DFT results

WSi<sub>5</sub>C<sub>6</sub> (Pmm2), neutral vacancy on the W sublattice, 48-atom cell, μ<sub>i</sub> = μ<sub>i</sub>(pure element)
functional: BEEF-vdW
remark: doubtful: it includes the strain energy of another functional's geometry
energy of formation: 1.57 eV

Sn2Si4C5Ge (P2), neutral Si interstitial, 24-atom cell, from the pure elements
functional: LDA
remark: doubtful: it includes the strain energy of another functional's geometry
energy of formation: 4.50 eV

WTa<sub>2</sub>Zr<sub>2</sub>C<sub>5</sub> (C2/m), neutral vacancy on the Zr sublattice, 30-atom cell, μ<sub>i</sub> = μ<sub>i</sub>(pure element)
functional: MACE-MPA-0 (machine-learned potential)
energy of formation: 5.09 eV

TaCa<sub>3</sub>O<sub>6</sub> (R-3), neutral vacancy on the O sublattice (site 2 of 2), 40-atom cell, μ<sub>i</sub> = μ<sub>i</sub>(pure element)
functional: GGA-PBEsol
energy of formation: -0.78 eV

Sn<sub>4</sub>Zn<sub>3</sub>CaSr<sub>2</sub> (P-4m2), neutral antisite Zn on the Sn sublattice (site 2 of 3), 30-atom cell, μ<sub>i</sub> = μ<sub>i</sub>(pure element)
functional: r2SCAN+rVV10
remark: doubtful: it includes the strain energy of another functional's geometry
energy of formation: 0.41 eV

Nb<sub>2</sub>PtS<sub>4</sub>Se<sub>2</sub> (C2/m), neutral antisite Pt on the S sublattice (next to 3 Nb), 27-atom cell, μ<sub>i</sub> = μ<sub>i</sub>(pure element)
functional: rVV10
energy of formation: 1.80 eV

Au9CuIn2 (P4/mmm), neutral In-on-Au antisite (site 4 of 4), 24-atom cell, from the pure elements
functional: GGA-PBEsol
remark: doubtful
energy of formation: 0.00 eV

Pt<sub>3</sub>CoTi<sub>4</sub>Si<sub>4</sub> (Pm), neutral antisite Ti on the Pt sublattice (site 3 of 3), 24-atom cell, μ<sub>i</sub> = μ<sub>i</sub>(pure element)
functional: AM05
remark: doubtful: it includes the strain energy of another functional's geometry
energy of formation: 1.41 eV